Calculated properties

| crystal | symmetry | functional | result |
|---|---|---|---|
| rhombohedral Ag3RbCs2P2 | R-3m | HSE | calculated least direct gap 2.22 eV; calculated band gap with spin-orbit coupling 2.09 eV |
| Rb3Ho3US8 | R-3m | r²SCAN+rVV10 | volume 28.4 Å³ per atom |
| orthorhombic Ti2CuLa5O7S5 | Pnma | r²SCAN | electron mass (along b) 1.1 m_e |
| tetragonal BiAgF4 | P4/mmm | r²SCAN | bulk over shear modulus 3.07; longitudinal sound speed 4.03 km/s; transverse sound speed 1.92 km/s; mean sound speed 2.16 km/s; Debye temperature 259 K; minimum lattice thermal conductivity 0.71 W/(m K) |
| orthorhombic Mn4O3F5 | Imm2 | r²SCAN+U | bulk modulus 125 GPa |
| trigonal IrPtMnO6 | P-31c | r²SCAN+U | shear modulus 57.0 GPa; Young's modulus 145 GPa; Poisson ratio 0.27; density 8.99 g/cm³; hydrostatic bulk modulus 97.0 GPa; universal anisotropy index 1.4 |
| pyrite-type copper disulfide | - | r²SCAN | permittivity at 633 nm (ε1) 0.66; permittivity at 633 nm (ε2) 1.2 |
| cubic SnInLaCa | F-43m | HSE | calculated band gap 0.00 eV |
| Y2Zn7Al | P-4m2 | r²SCAN | calculated band gap 0.00 eV |
| monoclinic RbCsSiO3 | C2/m | r²SCAN | energy of formation -2.48 eV per atom |
| tetragonal Pd2Sr5Ge | I4/mcm | r²SCAN | plasma frequency 1.96 eV; rms Fermi velocity 2.90 ×10⁵ m/s; resistivity times mean free path 39.9 ×10⁻¹⁶ Ω m²; lowest plasma frequency 1.92 eV; highest plasma frequency 2.03 eV; resistivity times mean free path along best axis 38.0 ×10⁻¹⁶ Ω m² |
| orthorhombic Y5Sb4Se | Immm | r²SCAN+rVV10 | electrons per atom (filled shells, Y 4d) 2.0; band centre from the Fermi level (filled shells, Y 4d) -3.17 eV; electrons per atom (filled shells, Sb 5s) 1.5; band centre from the Fermi level (filled shells, Sb 5s) -9.66 eV; electrons per atom (filled shells, Sb 5p) 3.9; band centre from the Fermi level (filled shells, Sb 5p) -2.77 eV |
| monoclinic Co5SbO8 | C2/c | r²SCAN+U | bulk modulus 165 GPa |
| monoclinic Mn4AgLa3O12 | P2 | HSE | calculated gap of one spin 3.63 eV |
| monoclinic AuNiLa2 | P2_1/m | r²SCAN | mean Bader charge (La) 1.32 e; mean Bader charge (Ni) -1.15 e; mean Bader charge (Au) -1.50 e |
| trigonal Nb2TaTe4S2 | P3m1 | r²SCAN+rVV10 | site moments (Ta) 0.30 μB |
| Ni2Rh3Pt3 | Pmmm | r²SCAN | electrons per atom (filled shells, Ni 3d) 8.7; band centre from the Fermi level (filled shells, Ni 3d) -2.20 eV; electrons per atom (filled shells, Rh 4d) 8.2; band centre from the Fermi level (filled shells, Rh 4d) -2.89 eV; electrons per atom (filled shells, Pt 5d) 8.9; band centre from the Fermi level (filled shells, Pt 5d) -3.86 eV |
| orthorhombic MnPbLiO4 | Imma | r²SCAN+U | electrons per atom (filled shells, Pb 6s) 0.9; band centre from the valence band top (filled shells, Pb 6s) -7.70 eV; electrons per atom (filled shells, Pb 6p) 0.9; band centre from the valence band top (filled shells, Pb 6p) -4.21 eV; electrons per atom (filled shells, Mn 3d) 4.9; band centre from the valence band top (filled shells, Mn 3d) -3.65 eV |
| hexagonal In3Ag2PtLa3 | P-62m | r²SCAN | volume 25.3 Å³ per atom |
| monoclinic RaVP2O8 | C2/m | r²SCAN+U | calculated least direct gap 1.45 eV; calculated band gap with spin-orbit coupling 1.39 eV |
| tetragonal Pt2NiFe | I4/mmm | r²SCAN | interband ε2 (3 eV) 16; interband ε2 (5 eV) 6.4 |
| TlAuCl2 | R-3m | r²SCAN+rVV10 | calculated least direct gap with spin-orbit coupling 2.59 eV |
| trigonal CeCrP2O8 | P-3 | r²SCAN+U | calculated band gap 2.00 eV |
| hexagonal RuCo3 | P-6m2 | r²SCAN | interband ε2 (3 eV) 20; interband ε2 (5 eV) 5.6 |